PET-OMat-S (machine-learned potential) gives manganese nickel sulfide (MnNiS$_{4}$) (space group C2/m) (remark: doubtful: it includes the strain energy of another functional's geometry) a formation enthalpy of -0.38 eV/atom.
GGA-PBEsol gives Y$_{8}$Ge$_{3}$TeSe$_{4}$ (space group R$\bar{3}$m) a DOS within ~0.4 eV of E$_{F}$ of 0.263 states/eV per atom.
TASK predicts that a (10$\bar{1}$0) slab of ThNF (thorium nitride fluoride) (space group R$\bar{3}$m) (6.9 Å film) has an electron affinity (EA) of 0.80 eV.
r²SCAN gives ordered Mg$_{0.75}$Zn$_{0.25}$O (space group P$\bar{4}$3m) an a-axis length of 4.555 angstrom.
HSE predicts that a Zn$_{3}$Hg$_{2}$Se$_{2}$Te$_{3}$(11$\bar{2}$0) slab (space group R3m) (6.5 Å film) has a calculated smallest direct gap of 1.890 eV.
HSE predicts that MgMnNi2N (space group P4/mmm) has a DOS within ~0.4 eV of E$_{F}$ of 0.194 states/eV per atom, a spin polarisation of the electronic states near the Fermi level of -44.77 % and a largest atomic spin magnetic moment of 3.852 μ_B.
r²SCAN gives the Cl$_{O}$ defect (next to 1 Ir and 1 W) in niobium tungsten iridium oxide (NbWIrO$_{9}$) (space group P3) (1 in 27) an a-axis length of 5.402 angstrom, a lattice constant c of 6.693 angstrom, a ⟨d⟩ from the doped site to its 2 NNs of 2.455 angstrom and a relative variation of the volume per atom of 2.464 %.
PBEsol+DMFT predicts that intermetallic Zr$_{4}$Ru (space group I4/m) has a largest screened d-shell local moment in the paramagnetic phase of 0.092 μ_B and a highest instantaneous on-site magnetic moment of the d electrons of 1.483 μ_B.
SG4 gives a neutral Te vacancy (site 2 of 8) in CdHgZn6Te8 (space group Cm) (32-atom cell, from the pure elements) (remark: doubtful: it includes the strain energy of another functional's geometry) an energy of formation of 2.97 eV.
r²SCAN gives the Sr$_{Ca}$ defect in calcium chromium manganese phosphide (CaCrMnP$_{2}$) (space group I$\bar{4}$m2) (1 in 5) a DOS within ~0.4 eV of E$_{F}$ of 0.467 states/eV per atom, a spin polarisation of the electronic states near the Fermi level of -24.35 %, a net magnetic moment of the simulation cell (spin only) of 18.56 μ_B and a largest atomic spin magnetic moment of 2.179 μ_B.
r²SCAN predicts that the Nb$_{Ta}$ defect in intermetallic Mg$_{3}$TaPd$_{4}$ (space group P4/mmm) (1 in 4) has a substitution energy of -0.07 eV.
DD-r²SCANH gives the v$_{Li}^{0}$ defect (8-fold site) in lithium ruthenium hydride (Li$_{4}$RuH$_{6}$) (space group R$\bar{3}$c) (44-atom cell) a net magnetic moment of the simulation cell (spin only) of 1 μ_B.